Calculated properties

Formula & Symmetry & Case & Theory & Remark & Result \\
\hline
SnGe$_{13}$ & No. 44 & - & LDA & - & density of states within about 0.4 eV of the Fermi energy 0.037 states/eV per atom \\
Cu$_7$Au & No. 187 & - & r2SCAN & - & density of states within about 0.4 eV of the Fermi energy 0.306 states/eV per atom \\
LuCuAs$_2$ & No. 129 & Au replacing Cu, 1/8 substitution & HSE06 & - & density of states within about 0.4 eV of the Fermi energy 0.161 states/eV per atom \\
A15 Nb$_3$In & - & Re replacing In, 1/8 substitution & HSE12 & - & density of states within about 0.4 eV of the Fermi energy 0.805 states/eV per atom \\
Ni6Sb & P4/mmm & - & PBEsol & - & density of states within about 0.4 eV of the Fermi energy 1.358 states/eV per atom; spin polarization near the Fermi level -30.83 %; maximum spin magnetic moment on a single atom 0.561 μB \\
Pt$_2$BiTe$_3$ & No. 164 & neutral antisite Te on the Bi sublattice, 36 atoms per supercell & r²SCAN+SOC & - & density of states within about 0.4 eV of the Fermi energy 0.372 states/eV per atom \\
ordered Y$_4$Ge$_{2.5}$Sn$_{0.5}$ & No. 82 & - & BEEF-vdW & - & density of states within about 0.4 eV of the Fermi energy 0.450 states/eV per atom \\
Nb3B4 & C2/m & Se substituting for B (9-fold site), 1 in 20 & HSE06 & - & density of states within about 0.4 eV of the Fermi energy 0.280 states/eV per atom \\
VTi$_3$C$_3$N & No. 160 & O replacing N, 1/4 substitution & PBEsol & - & density of states within about 0.4 eV of the Fermi energy 0.363 states/eV per atom \\
Hf$_3$Zr$_2$CN$_4$ & No. 12 & W replacing Zr, 1/6 substitution & PBEsol & - & density of states within about 0.4 eV of the Fermi energy 0.310 states/eV per atom \\
Ti$_2$S$_3$ & No. 163 & neutral Ti monovacancy (site 3 of 3), 40 atoms per supercell & HSE06 & - & density of states within about 0.4 eV of the Fermi energy 0.360 states/eV per atom \\
BaAu$_2$AlSn & No. 129 & - & r2SCAN & - & density of states within about 0.4 eV of the Fermi energy 0.444 states/eV per atom \\
Sn$_2$GeC & No. 12 & - & r2SCAN & - & density of states within about 0.4 eV of the Fermi energy 0.116 states/eV per atom \\
SrPd$_2$Bi & No. 166 & - & r2SCAN & doubtful & density of states within about 0.4 eV of the Fermi energy 0.436 states/eV per atom \\
Hf$_3$Ti$_2$Sb$_3$ & No. 193 & neutral antisite Sb on the Ti sublattice, 32 atoms per supercell & PBEsol & - & density of states within about 0.4 eV of the Fermi energy 0.796 states/eV per atom \\
SrAg$_2$Zn & No. 166 & neutral Zn monovacancy, 32 atoms per supercell & HISS & - & density of states within about 0.4 eV of the Fermi energy 0.373 states/eV per atom \\
YZr$_3$Al$_8$ & No. 156 & neutral Al monovacancy (site 2 of 4), 36 atoms per supercell & r²SCAN+SOC & - & density of states within about 0.4 eV of the Fermi energy 0.533 states/eV per atom \\
Sr$_2$HfAlO$_6$ & No. 225 & neutral Hf monovacancy, 40 atoms per supercell & BLYP & - & density of states within about 0.4 eV of the Fermi energy 0.827 states/eV per atom \\
MgCd$_2$ & No. 69 & - & SCAN & - & density of states within about 0.4 eV of the Fermi energy 0.343 states/eV per atom \\
Sr$_3$Sn$_5$ & No. 63 & Ga replacing Sn (11-fold site), 1/20 substitution & r2SCAN & - & density of states within about 0.4 eV of the Fermi energy 0.384 states/eV per atom \\
tetragonal rutile VO$_2$ & - & Br replacing O, 1/16 substitution & r2SCAN & - & density of states within about 0.4 eV of the Fermi energy 0.213 states/eV per atom; spin polarization near the Fermi level 98.43 %; total spin moment m$_s$ of the cell 9 μB; maximum spin magnetic moment on a single atom 1.107 μB \\
Sc$_6$In$_2$O & No. 225 & Pb replacing In, 1/8 substitution & PBEsol & - & density of states within about 0.4 eV of the Fermi energy 1.035 states/eV per atom \\
Ca$_5$Mg$_4$Y & No. 123 & neutral Y monovacancy, 40 atoms per supercell & mBEEF & - & density of states within about 0.4 eV of the Fermi energy 0.919 states/eV per atom \\
Ca$_2$PdNi$_3$As$_4$ & No. 115 & Au replacing Pd, 1/4 substitution & HSE06 & - & density of states within about 0.4 eV of the Fermi energy 0.372 states/eV per atom \\